DFT results

MgHg2CdSe4 (I-42m) was studied in r²SCAN+rVV10, where its average on-site IFC (Mg) equals 96 N/m, its average on-site IFC (Hg) equals 68 N/m, its average on-site IFC (Cd) equals 88 N/m and its average on-site IFC (Se) equals 113 N/m.
Within DFT (r2SCAN), CaAl2O4 (P21/c) is found to have an average on-site IFC (Ca) of 116 N/m, an average on-site IFC (Al) of 469 N/m and an average on-site IFC (O) of 275 N/m.
Cr3IrN (Pm-3m) was studied in DFT (r2SCAN), where its average on-site IFC (Cr) equals 189 N/m, its average on-site IFC (Ir) equals 141 N/m and its average on-site IFC (N) equals 308 N/m.
GaAl2VO6 (R3) was studied in r²SCAN+U, where its average on-site IFC (Ga) equals 287 N/m, its average on-site IFC (Al) equals 299 N/m, its average on-site IFC (V) equals 354 N/m and its average on-site IFC (O) equals 258 N/m.
Within DFT (r2SCAN), Pd(SeO3)2 (P21/c) is found to have an average on-site IFC (Pd) of 624 N/m, an average on-site IFC (Se) of 463 N/m and an average on-site IFC (O) of 246 N/m.
In3SnO6 (R-3) was studied in DFT (r2SCAN), where its average on-site IFC (In) equals 193 N/m, its average on-site IFC (Sn) equals 342 N/m and its average on-site IFC (O) equals 143 N/m.
PrIr2B2 (Fddd) was studied in DFT (r2SCAN), where its average on-site IFC (Pr) equals 99 N/m, its average on-site IFC (Ir) equals 291 N/m and its average on-site IFC (B) equals 184 N/m.
orthorhombic perovskite CaIrO3 was studied in DFT (r2SCAN), where its average on-site IFC (Ca) equals 136 N/m, its average on-site IFC (Ir) equals 505 N/m and its average on-site IFC (O) equals 192 N/m.
CrZrTaO6 (P42nm) was studied in r²SCAN+U, where its average on-site IFC (Cr) equals 320 N/m, its average on-site IFC (Zr) equals 322 N/m, its average on-site IFC (Ta) equals 451 N/m and its average on-site IFC (O) equals 223 N/m.
Within DFT (r2SCAN), Sr2Ag2TeSeF2 (P4mm) is found to have an average on-site IFC (Ag) of 38 N/m, an average on-site IFC (Sr) of 86 N/m, an average on-site IFC (Te) of 87 N/m, an average on-site IFC (Se) of 75 N/m and an average on-site IFC (F) of 66 N/m.
RbZnBe3F9 (P-6c2) was studied in DFT (r2SCAN), where its average on-site IFC (Rb) equals 38 N/m, its average on-site IFC (Zn) equals 186 N/m, its average on-site IFC (Be) equals 297 N/m and its average on-site IFC (F) equals 156 N/m.
spinel Lu2MgS4 was studied in DFT (r2SCAN), where its average on-site IFC (Lu) equals 149 N/m, its average on-site IFC (Mg) equals 90 N/m and its average on-site IFC (S) equals 119 N/m.
Within DFT (r2SCAN), V2Cu3Sb4 (P63/mmc) is found to have an average on-site IFC (V) of 201 N/m, an average on-site IFC (Cu) of 47 N/m and an average on-site IFC (Sb) of 129 N/m.
NiCo3O8 (R-3m) was studied in r²SCAN+U+rVV10, where its average on-site IFC (Ni) equals 604 N/m, its average on-site IFC (Co) equals 538 N/m and its average on-site IFC (O) equals 267 N/m.
Within DFT (r2SCAN), Zr2Cu2In (P42/mnm) is found to have an average on-site IFC (Zr) of 136 N/m, an average on-site IFC (Cu) of 107 N/m and an average on-site IFC (In) of 98 N/m.
Within r²SCAN+rVV10, Cs3Er2Br9 (R-3c) is found to have an average on-site IFC (Cs) of 18 N/m, an average on-site IFC (Er) of 160 N/m and an average on-site IFC (Br) of 57 N/m.
Within DFT (r2SCAN), skutterudite IrP3 (Im-3) is found to have an average on-site IFC (Ir) of 377 N/m and an average on-site IFC (P) of 264 N/m.
HoHO (F-43m) was studied in DFT (r2SCAN), where its average on-site IFC (Ho) equals 227 N/m, its average on-site IFC (O) equals 162 N/m and its average on-site IFC (H) equals 76 N/m.
Pt2Ga3 (P-3m1) was studied in DFT (r2SCAN), where its average on-site IFC (Pt) equals 125 N/m and its average on-site IFC (Ga) equals 112 N/m.
Within DFT (r2SCAN), AgAuF4 (Fddd) is found to have an average on-site IFC (Ag) of 49 N/m, an average on-site IFC (Au) of 531 N/m and an average on-site IFC (F) of 128 N/m.
B1 InN was studied in DFT (r2SCAN), where its average on-site IFC (In) equals 187 N/m and its average on-site IFC (N) equals 144 N/m.
Within DFT (r2SCAN), ZnSi64 (P-43m) is found to have an average on-site IFC (Zn) of 94 N/m and an average on-site IFC (Si) of 213 N/m.
Within DFT (r2SCAN), Rb2SrP2O7 (C2/c) is found to have an average on-site IFC (Rb) of 38 N/m, an average on-site IFC (Sr) of 129 N/m, an average on-site IFC (P) of 1013 N/m and an average on-site IFC (O) of 334 N/m.
Ta3W (P4/mmm) was studied in DFT (r2SCAN), where its average on-site IFC (Ta) equals 200 N/m and its average on-site IFC (W) equals 200 N/m.